Computed values

When trigonal scandium titanium nitride (Sc<sub>2</sub>TiN<sub>3</sub>) in P-3m1 is calculated with DFT (r2SCAN), the Wulff-shape surface energy Σγ_hkl A<sub>hkl</sub>/ΣA_hkl is 1.391 J m⁻², the area fraction of the dominant facet family in the Wulff shape is 100 %, the flatness of the minimum-surface-energy crystal shape is 1, the elongation of the Wulff shape is 1.01, the degree of sphericity of the equilibrium crystal habit is 0.81 and the nanoparticle formation energy (size 5 nm) is -1.966 eV/atom. We ran DFT (r2SCAN) on orthorhombic Zr<sub>4</sub>C<sub>3</sub>O in Cmmm and found that its Wulff-shape surface energy Σγ_hkl A<sub>hkl</sub>/ΣA_hkl is 1.64 J m⁻², its flatness of the minimum-surface-energy crystal shape is 1, its elongation of the Wulff shape is 1.02, its degree of sphericity of the equilibrium crystal habit is 0.81 and its nanoparticle formation energy (size 5 nm) is -1.333 eV/atom. When monoclinic scandium indium selenide (Sc<sub>2</sub>InSe<sub>4</sub>) in C2/m is calculated with r²SCAN+rVV10, the Wulff-shape surface energy Σγ_hkl A<sub>hkl</sub>/ΣA_hkl is 0.52 J m⁻², the area fraction of the dominant facet family in the Wulff shape is 28 %, the flatness of the minimum-surface-energy crystal shape is 1.187, the elongation of the Wulff shape is 1.29, the degree of sphericity of the equilibrium crystal habit is 0.91 and the nanoparticle formation energy (size 5 nm) is -1.424 eV/atom. We ran r²SCAN+U on monoclinic calcium nickel oxide (Ca<sub>2</sub>Ni<sub>3</sub>O<sub>8</sub>) in C2/m (face: (1 0 0)) and found that its Wulff-shape surface energy Σγ_hkl A<sub>hkl</sub>/ΣA_hkl is 1.23 J m⁻², its area fraction of the dominant facet family in the Wulff shape is 37 %, its flatness of the minimum-surface-energy crystal shape is 1.19, its elongation of the Wulff shape is 1.14, its degree of sphericity of the equilibrium crystal habit is 0.92 and its nanoparticle formation energy (size 5 nm) is -1.480 eV/atom. When rhombohedral Er<sub>5</sub>P<sub>4</sub>Se in R-3m is calculated with DFT (r2SCAN), the Wulff-shape surface energy Σγ_hkl A<sub>hkl</sub>/ΣA_hkl is 0.83 J m⁻², the area fraction of the dominant facet family in the Wulff shape is 99 %, the flatness of the minimum-surface-energy crystal shape is 1.002, the elongation of the Wulff shape is 1, the degree of sphericity of the equilibrium crystal habit is 0.81 and the nanoparticle formation energy (size 5 nm) is -1.780 eV/atom. When Y2O2(O2) in C2/m is calculated with DFT (r2SCAN), the Wulff-shape surface energy Σγ_hkl A<sub>hkl</sub>/ΣA_hkl is 1.023 J m⁻², the area fraction of the dominant facet family in the Wulff shape is 58 %, the flatness of the minimum-surface-energy crystal shape is 1, the elongation of the Wulff shape is 1.14, the degree of sphericity of the equilibrium crystal habit is 0.84 and the nanoparticle formation energy (size 5 nm) is -3.113 eV/atom. We ran DFT (r2SCAN) on monoclinic indium ruthenium oxide (InRuO<sub>4</sub>) in P2/c and found that its Wulff-shape surface energy Σγ_hkl A<sub>hkl</sub>/ΣA_hkl is 1.184 J m⁻², its area fraction of the dominant facet family in the Wulff shape is 36 %, its flatness of the minimum-surface-energy crystal shape is 1.01, its elongation of the Wulff shape is 1.39, its degree of sphericity of the equilibrium crystal habit is 0.91 and its nanoparticle formation energy (size 5 nm) is -1.261 eV/atom. We ran DFT (r2SCAN) on monoclinic Fe-Ni compound Fe<sub>5</sub>Ni<sub>2</sub> in C2/m and found that its Wulff-shape surface energy Σγ_hkl A<sub>hkl</sub>/ΣA_hkl is 2.375 J m⁻², its flatness of the minimum-surface-energy crystal shape is 1.01, its elongation of the Wulff shape is 1.01, its degree of sphericity of the equilibrium crystal habit is 0.96 and its nanoparticle formation energy (size 5 nm) is 0.190 eV/atom. When CaNi3Zn2 in Cmmm is calculated with DFT (r2SCAN), the Wulff-shape surface energy Σγ_hkl A<sub>hkl</sub>/ΣA_hkl is 1.513 J m⁻², the area fraction of the dominant facet family in the Wulff shape is 20 %, the flatness of the minimum-surface-energy crystal shape is 1.04, the elongation of the Wulff shape is 1.12, the degree of sphericity of the equilibrium crystal habit is 0.96 and the nanoparticle formation energy (size 5 nm) is -0.083 eV/atom. We ran r²SCAN+rVV10 on Li6MgGa2 in P-3m1 and found that its Wulff-shape surface energy Σγ_hkl A<sub>hkl</sub>/ΣA_hkl is 0.76 J m⁻², its area fraction of the dominant facet family in the Wulff shape is 25 %, its flatness of the minimum-surface-energy crystal shape is 1.04, its elongation of the Wulff shape is 1, its degree of sphericity of the equilibrium crystal habit is 0.96 and its nanoparticle formation energy (size 5 nm) is -0.096 eV/atom. When Sc3SnO in Cmcm is calculated with r²SCAN+rVV10, the Wulff-shape surface energy Σγ_hkl A<sub>hkl</sub>/ΣA_hkl is 1.446 J m⁻², the area fraction of the dominant facet family in the Wulff shape is 26 %, the flatness of the minimum-surface-energy crystal shape is 1.06, the elongation of the Wulff shape is 1.04, the degree of sphericity of the equilibrium crystal habit is 0.95 and the nanoparticle formation energy (size 5 nm) is -1.490 eV/atom. When orthorhombic scandium zirconium nitride (Sc<sub>2</sub>Zr<sub>3</sub>N<sub>4</sub>) in Immm is calculated with DFT (r2SCAN), the Wulff-shape surface energy Σγ_hkl A<sub>hkl</sub>/ΣA_hkl is 1.54 J m⁻², the area fraction of the dominant facet family in the Wulff shape is 67.5 %, the flatness of the minimum-surface-energy crystal shape is 1.01, the elongation of the Wulff shape is 1.07, the degree of sphericity of the equilibrium crystal habit is 0.82 and the nanoparticle formation energy (size 5 nm) is -1.658 eV/atom.